First-principles data

| Compound | Symmetry | Theory | Result |
|---|---|---|---|
| Ag2Mo2O5(SeO3)2 | C2/c, No. 15 | DFT-r2SCAN | E_f -1.30 eV atom⁻¹ |
| Ti3NbZn4 | Pmmm, No. 47 | DFT-r2SCAN | resistivity–mean free path product along the worst axis 44.9 ×10⁻¹⁶ Ω m² |
| Rb2GaB5O10·4H2O | C2221 | DFT-r2SCAN | density ρ 2.53 g/cm^3 |
| UNiPN | P4/nmm, No. 129 | DFT-r2SCAN | total DOS at the Fermi energy calculated with SOC 0.83 per eV per atom |
| PtAu5Zn8 | I-4, No. 82 | DFT-r2SCAN | cell volume per atom 16.2 Å^3/atom |
| Zr6RuGa2 | P-62m, No. 189 | DFT-r2SCAN | B0 114 GPa |
| GaOsO4 | I41md, No. 109 | DFT-r2SCAN | interband ε2 at 0.5 eV 0.95; interband ε2 at 0.75 eV 0.70; interband ε2 at 1 eV 1.5; interband ε2 at 1.25 eV 4.0; interband ε2 at 1.5 eV 6.7; interband ε2 at 2 eV 12 |
| Ti2Rh2In | P4/mbm | DFT-r2SCAN | elastic modulus c11 241 GPa; elastic modulus c12 140 GPa; elastic modulus c13 113 GPa; elastic modulus c33 274 GPa; elastic modulus c44 47.0 GPa; elastic modulus c66 54.5 GPa |
| Ni9RuAl2 | P4/mmm, No. 123 | DFT-r2SCAN | cell volume per atom 11.2 Å^3/atom |
| K2NpPuSe4 | P2/m, No. 10 | r²SCAN+rVV10 | magnetic polarization J 0.44 T |
| Pd4Bi3 | I4/mmm, No. 139 | DFT-r2SCAN | interband ε2 at 3 eV 13; interband ε2 at 5 eV 8.8 |
| KPb(CO3)2 | C2/c, No. 15 | DFT-r2SCAN | cell volume per atom 14.4 Å^3/atom |